DFT results

compound; space group; case; method; remark; result
amorphous HfO2 with 6.7 OH per 100 Å² of surface; -; "reaction [C6H6N]* + Hf(MeCp)2Me(OMe) → Me* + [C6H6N]Hf(MeCp)2(OMe) (Hf(MeCp)2Me(OMe) = methoxo(methyl)bis(methylcyclopentadienyl)hafnium) at a full inhibitor layer of aniline (bound by aniline + OH* → C6H6N* + H2O; 4.2 per nm²), less one molecule per cell,, 1.19 nm² of surface per supercell"; rev-vdW-DF2//r2SCAN+rVV10; "not checked against measurements; one patch of a glass that a learned potential made"; "transition-state energy relative to the separated reactants 1.64 eV; energy barrier with respect to the adsorbed state 2.37 eV; energy change of reaction from isolated reactants to adsorbed products -0.24 eV; reaction energy to the fully separated products, referenced to the separated reactants 0.64 eV"
interstitial O in non-crystalline Ga2O3; -; Fermi level at the CBM, chemical potential set by ½O2, site forming a peroxide-type O–O dimer in the 0 charge state, with Ga neighbors at 1.88 and 2.15 Å from one atom and 1.98 and 2.08 Å from the other; DFT-r2SCAN; "a learned potential made the glass; not checked against measurements, and a related check on crystals missed; a single hole may be bound too weakly; one site in one model"; defect formation energy E^f[X^q] for q = -1 -0.62 eV
adsorbed NO on the Al/Co-terminated (110) surface of CoAl; -; slab area 0.91 × 10⁻¹⁴ cm² per cell; rev-vdW-DF2; "not checked against measurements; lies above a mixture of thinner and denser layers in rev-vdW-DF2"; "mean adsorption energy (per adsorbate, negative for favorable adsorption) at a surface density of 11.0 nm⁻² -2.13 eV; mean adsorption energy (per adsorbate, negative for favorable adsorption) at a surface density of 16.5 nm⁻² -1.57 eV"
hydrogenated amorphous silicon carbon nitride (SiCN:H) with 39 at.% H (model composition Si36N22C28H54); -; reaction Si-H + NH3 → Si-NH2 + H2 of one molecule with one Si-H bond, local environment of one 1.49 Å bond selected for an energetically low transition state: target Si linked to 1 H, 1 N and 2 C, outgoing H to 1 Si; transition-state theory on r2SCAN+rVV10; "not checked against measurements; the glass is a bond-switching model; may be several orders of magnitude too high; the highest of 2 saddles; no tunnelling or back reaction"; "log₁₀ k (k in s⁻¹, from the reactant complex, 25 °C) -15.8; log10 per-bond rate (s⁻¹, equilibrated with 1 bar of gas, 25 °C) -15.8"
InGaZnO4 in the amorphous phase; -; O atom (neighbours Ga at 1.83 Å (which has 4 O), In at 2.11 Å (6 O), In at 2.18 Å (5 O)), quenched structure 8, no defects, broadening of 1 eV, energy axis shifted so the ZnO peak matches experiment; LAK with a full core hole on r2SCAN geometries; "such values missed their lab check; a learned potential made the glass"; "oxygen K-edge XAS onset (0.25 Mb cross-section threshold) 531.55 eV; normalized first moment of the O K-edge XAS spectrum over 528–548 eV 538.51 eV; O K-edge XAS peak position (1st of 2 peaks) 533.0 eV; energy of the 2nd of 2 maxima in the oxygen K-edge X-ray absorption spectrum 537.3 eV"
BePd2; I4/mmm; (001) single crystal, transport along [100], fully diffuse surface scattering (p = 0); r2SCAN + a Boltzmann size-effect model; "not checked against measurements; its bulk resistivity comes from a calculation that missed its lab check"; "square-wire resistivity at 295 K and 5 nm linewidth 15.1 μΩ cm; square-wire resistivity at 295 K and 10 nm linewidth 9.13 μΩ cm; square-wire resistivity at 295 K and 20 nm linewidth 6.04 μΩ cm"
CH3C(CH2)CH3 adsorbed on Ru(10-11); -; -; RPBE//rev-vdW-DF2; the same calculation in rev-vdW-DF2 missed its lab check; "E_ads (negative if bound) -0.35 eV; ΔE_form (ref. CH4(g) and H2(g)) 3.33 eV"
NiF2(110) surface; -; reaction Ni(acac)* + F* + Sn(acac)2(g) → Ni(acac)2* + SnF(acac)(g) at a top Ni atom (originally bonded to 5 F), periodic surface cell, 1.20 nm² in area; ωB97M-V//r2SCAN+rVV10; "not checked against measurements; crowded by its periodic images"; reaction energy of ligand uptake 0.05 eV
thermally driven atomic layer deposition of RhSi on RhSi(011) (MnP prototype, b < a < c, Si termination) with the [RhCl(CO)2]2 half-cycle followed by the SiH3Cl half-cycle; -; doses: 10 Pa for 2 s then 100 Pa for 10 s, with 5 s purges; a mean-field microkinetic model on RPBE//rev-vdW-DF2 (worse than guessing on published processes); "this model missed its lab check; growth from the precursor alone may be false; the model has no sink for the precursor's carbon, so any that stays limits growth; some by-products' volatility is assumed; saturation is unsure, as dense layers rebuild the surface; no growth of RhSi; that may be false, as this functional puts deposition too far uphill; not yet steady"; "net Rh growth per cycle at 100 °C 0.084 atoms/nm²; net Si growth per cycle at 100 °C 0.11 atoms/nm²"
Ge-Ge bond cleavage by HF in the germanium cluster model GeH(GeH3)2-GeH3 in water; -; 3 additional explicit water molecules, 1 M etchant, direct pathway without adduct formation; ωB97M-V/SMD//B3LYP-D4; "this method missed its lab check; ωB97M-V's barriers for Ge and SiGe are far above those from measured etch rates"; "ΔG‡ component at 25 °C from the electronic energy in vacuum 155.8 kJ mol⁻¹; contribution of implicit solvation to the free energy of activation at 25 °C -34.2 kJ mol⁻¹; zero-point vibrational energy (ZPVE) contribution to the Gibbs energy of activation at 25 °C -6.6 kJ mol⁻¹; thermal enthalpy correction to ΔG‡ (excluding ZPE) at 25 °C 2.2 kJ mol⁻¹; activation entropy term −TΔS‡ at 25 °C 47.4 kJ mol⁻¹"
isolated K⁰–Cu⁰ atom pair; -; state: lowest found, energy reference: free atoms; scalar-relativistic MP2; not checked against measurements; "energy relative to the separated atoms at R = 0.2 Å 10322.1 eV; energy relative to the separated atoms at R = 0.25 Å 6363.6 eV; energy relative to the separated atoms at R = 0.3 Å 4087.2 eV; energy relative to the separated atoms at R = 0.35 Å 2751.8 eV; energy relative to the separated atoms at R = 0.4 Å 1940.7 eV; energy relative to the separated atoms at R = 0.45 Å 1419.9 eV"
amorphous In-Zn-O with In:Zn = 5:1; -; "O atom (bonded to 4 In; 3.72 Å from the defect) at an O vacancy (charge 0; the missing O was bonded to 3 In; nearest metals In at 1.9 Å, In at 2.5 Å, In at 2.5 Å, In at 3.1 Å and In at 3.3 Å)"; DFT-r2SCAN; "not checked against measurements; a learned potential made the glass; it may ionize in a larger cell; with the core hole its sign may differ"; "ΔEB(O 1s, initial state) with respect to the pristine-film O average 0.14 eV; defect-induced initial-state shift in the O 1s binding energy of the same atom 0.07 eV"
bare Pt(111); -; "Cl atom (in Cl2MoO; bonded to Mo; one of 2 alike) of the adsorbed product of the step MoO2Cl2 → MoOCl2* + O*, coverage 0.94 per nm²"; RPBE ΔSCF on r2SCAN+rVV10 geometries; "not checked against measurements; the program warned about the relaxation's electronic state; the product may have lower forms"; Cl 2p3/2 XPS chemical shift referenced to Cl bonded to Mo in the free MoO2Cl2 molecule after addition of the adsorbate-free surface's work function -2.94 eV
α-quartz O2Si; -; substitutional Tc impurity at the Si site, charge +2, spin 1/2, about C2 symmetry, nucleus: O with 1 Si at 1.74 Å and 1 Tc at 1.74 Å, 1.74 Å from the atom with the most spin, mean of 2 alike; DFT-HSE06; -; "¹⁷O principal hyperfine coupling constant (smallest in magnitude) 10.1 MHz; ¹⁷O A-tensor eigenvalue of intermediate magnitude 13.3 MHz; oxygen-17 hyperfine interaction tensor eigenvalue farthest from zero -48.9 MHz; core contribution to the ¹⁷O Fermi contact term 13.9 MHz"
amorphous indium gallium zinc oxide with an atomic ratio of In:Ga:Zn = 5:1:3; -; "In atom (bonded to 5 O; 3.82 Å from the defect) at interstitial H (charge +1; as a hydroxyl; nearest metals Ga at 2.4 Å, Zn at 2.5 Å, Zn at 2.6 Å, Zn at 3.1 Å and Ga at 3.2 Å)"; DFT-r2SCAN; "such values missed their lab check, which had only other elements; a learned potential made the glass; includes a lasting rearrangement of the glass; the sign means little, as η is near 1"; "QCC C_Q for In-115 143 MHz; asymmetry parameter η of the electric field gradient tensor 0.91"
Ni2PSn; Pnma; structure optimized with r2SCAN, axes chosen so that a > c > b; DFT-PBEsol; -; mean Fermi velocity vF 5.99 ×10⁵ m/s
amorphous In-Ga-Zn oxide (In:Ga:Zn = 1:4:1); -; "O atom (bonded to 1 In and 2 Ga; 3.28 Å from the defect) at interstitial H (charge -1; as H on metal; nearest metals Ga at 1.6 Å, Ga at 2.5 Å, In at 2.7 Å, Ga at 2.9 Å and Ga at 3.4 Å)"; DFT-r2SCAN; "not checked against measurements; a learned potential made the glass; usually not the lowest form at this charge; without the cell's charged background, about 0.2 eV higher per unit of positive charge; with the core hole its sign may differ"; "ΔEB(O 1s, initial state) with respect to the pristine-film O average -0.02 eV; defect-induced initial-state shift in the O 1s binding energy of the same atom 0.07 eV"
wurtzite GaN:Ca (12.5% of cation sites) with compensating N vacancies (4.17% of N sites); -; fully relaxed Ga42Ca6N46 supercell, one special quasi-random structure; DFT-r2SCAN; not checked against measurements; "a-axis length 3.259 Å; c 5.221 Å"
tetragonal Hf0.5Zr0.5O2:Ce (P42/nmc, Ce at 25% of cations); -; fully relaxed Hf12Zr12Ce8O64 supercell, one special quasi-random structure; r2SCAN+rVV10; the tetragonal cell is distorted, and is tetragonal only on average; "average Z*_Born(Ce) 5.45 e; average Z*_Born(Hf) 5.42 e; average Z*_Born(Zr) 5.52 e; average Z*_Born(O) -2.73 e"
atomic F adsorbed on a free sheet of graphene; -; coverage of 0.77 nm⁻²; RPA@PBEsol//r2SCAN+rVV10; not checked against measurements; adsorption energy E_ads (negative = exothermic) -1.00 eV
amorphous In-Ga-Zn oxide (In:Ga:Zn = 4:1:1); -; "O atom (bonded to 3 In; 3.18 Å from the defect) at an O vacancy (charge +2; the missing O was bonded to 3 In and 1 Zn; nearest metals Zn at 2.1 Å, In at 2.4 Å, In at 2.7 Å, In at 2.8 Å and Ga at 3.2 Å)"; DFT-r2SCAN; "not checked against measurements; a learned potential made the glass; includes a lasting rearrangement of the glass; without the cell's charged background, about 0.2 eV higher per unit of positive charge; with the core hole its sign may differ"; "ΔEB(O 1s, initial state) with respect to the pristine-film O average -0.26 eV; defect-induced initial-state shift in the O 1s binding energy of the same atom -0.05 eV"
clean (110) surface of tungsten; -; "reaction Hf(NEtMe)4 → C12H31HfN4* + H* (by C-H scission; Hf(NEtMe)4 = tetrakis(ethylmethylamido)hafnium) at a full inhibitor layer of 3-hexyne (bound by hexyne → C6H9* + ½ H2; 3.4 per nm²), lateral cell area 1.48 nm², under 10 Pa of gas"; transition-state theory on r2SCAN+rVV10; "not checked against measurements; with estimated vibrations"; "Arrhenius parameter Ea for the rate constant from the adsorbed state at 250 °C 1.86 eV; log10(ν / s⁻¹) of the reaction out of the adsorbed state at 250 °C 9.4; log10 of the rate constant from the adsorbed state in s⁻¹ at 250 °C -8.5; decadic logarithm of the reverse reaction rate constant, k in s⁻¹, at 250 °C 5.2; log10 γ (γ = reaction probability per collision) at 250 °C -21.9"
layered hexagonal (held flat) AlN with Zn on 4.17% of the cation sites and Ti on 4.17% of the cation sites; -; stress-free, one quasi-random Al44Zn2Ti2N48 cell; DFT-PBEsol; not checked against measurements; "a-axis length 3.312 Å; c 4.170 Å"
amorphous In-Ga-Zn oxide (In:Ga:Zn = 1:2:1); -; "Ga atom (bonded to 5 O; 2.33 Å from the defect) at an O vacancy holding one H (charge +1; as H on metal; the missing O was bonded to 3 Ga; nearest metals Ga at 1.9 Å, Ga at 2.3 Å, Ga at 2.3 Å, Zn at 2.5 Å and Ga at 3.4 Å)"; DFT-r2SCAN; "such values missed their lab check; a learned potential made the glass"; "⁷¹Ga quadrupolar coupling constant C_Q -15.9 MHz; asymmetry parameter η of the electric field gradient tensor 0.83"
O-vacancy defect near the interface between Al2O3 and Ge(001); -; Al2O3/Ge(001) interface 1 (upper Ge face), 1.4 Å into the a-Al2O3, site coordinated by 1 Al and 1 Ge; DFT-HSE06; one site in one model; "net spin magnetic moment in charge state +2 0.00 μ_B; closest Ge···Al approach across the vacancy at charge state +2 3.06 Å"
polar orthorhombic (Pca21) HfO2 with Ti on 6.25% of the cation sites; -; (001) film, εxx = εyy = 0%, single SQS cell (Hf30Ti2O64); r2SCAN+rVV10; -; "average Z*_Born(Ti) 5.19 e; average Z*_Born(Hf) 5.23 e; average Z*_Born(O) -2.61 e"
the reactant complex of the gas-phase silylation MoBr4 + Si2H6 → Mo(SiH3)Br3 + SiH3Br; -; triplet; PBE0-D3(BJ)//ωB97X-D3(BJ); not checked against measurements; ΔH_298 with respect to the isolated reactants -15.3 kJ mol⁻¹
TiO2:Al,F (rutile, 1 Al_Ti + 1 F_O in 16 f.u.); -; minimum-energy configuration among those examined, no residual stress, sp. gr. Cm; r2SCAN+rVV10; not checked against measurements; "O character of the VBM 0.97; titanium character of the conduction-band-edge states 0.96"
cation-vacancy-compensated O-doped zinc blende Ga0.75Sc0.25N (O on 12.5% of anion sites, vacancies on 4.17% of cation sites); -; fully relaxed Ga34Sc12N42O6 supercell, one special quasi-random structure; HSE06 on r2SCAN+rVV10 geometries; this method missed its lab check; calculated band-gap energy (counting any defect levels) 2.66 eV
reactant complex of the gas-phase ligand exchange Cu(iPr-amd) + Al(CH3)2Cl → CuCl + Al(iPr-amd)(CH3)2; -; "singlet; iPr-amd: N,N'-diisopropylacetamidinate"; ωB97X-D3(BJ); -; "relative entropy at 298 K and 1 bar (vs. separated reactants) -212.2 J/(mol K); d(Cu–Al) of the additional bond between the reactants 2.40 Å; bond order (Mayer) of the additional Cu···Al bonding interaction between the reactants 0.24; d(Cu–C) of the additional bond between the reactants 1.99 Å; bond order (Mayer) of the additional Cu···C bonding interaction between the reactants 0.67; d(Cu–H) of the additional bond between the reactants 2.05 Å"
the reaction cyclo[CH(O)CH2CH2CHCHCH2CH2CH]* → cod* + O* on Cu(111); -; cod: 1,5-cyclooctadiene; r2SCAN+rVV10//rev-vdW-DF2; the same calculation in rev-vdW-DF2 missed its lab check; activation barrier relative to the adsorbed reactant 0.74 eV
hydroxylated (110) face of rutile SnO2 with 4.7 terminal OH and 4.7 bridging OH per nm²; -; reaction O-H* + Sn(NMe2)4 → O-Sn(NMe2)3* + HNMe2 (first ligand exchange), slab model with a 1.29 nm² lateral cell; RPBE//r2SCAN+rVV10; "not checked against measurements; sensitive to the slab's thickness"; adsorption energy before reaction (negative if bound) 0.76 eV